Computed values

When tetragonal KCuC2 (space group P4/mmm, #123) is calculated with HSE06, the calculated bandgap energy is 3.03 eV.

When CsRbSbF5 (space group Amm2) is calculated with HSE06+BSE, the lowest direct exciton binding energy is 1.576 eV, the lowest dipole-allowed exciton energy is 4.602 eV and the 589 nm refractive index with excitonic contributions included is 1.662.

We ran PBEsol on δ′-niobium(III) nitride (space group P63/mmc, #194) (uniaxial [0001] strain of +1.6%) and found that its lowest ω_opt(Γ) (< 0 if imaginary) is 178.6 cm^-1, its phonon-induced electrical resistivity parallel to the basal plane at 300 K is 17.93 μΩ-cm, its ρ_c (phonon-limited, 300 K) is 14.31 μΩ-cm, its dimensionless electron–phonon coupling λ_el-ph is 0.180 and its mean free path of electrons at 300 K is 15.19 nm. In the lab, unstrained NbN (fcc, Fm-3m) shows a resistivity of 78 μΩ cm. In the lab, unstrained NbN (phase not stated) shows a resistivity of 78 μΩ cm and an electron–phonon coupling constant of 0.95 (femtosecond pump-probe reflectivity).

When monoclinic Pd5Sn (space group C2/m, #12) is calculated with HSE06, the formation enthalpy is -0.51 eV/atom.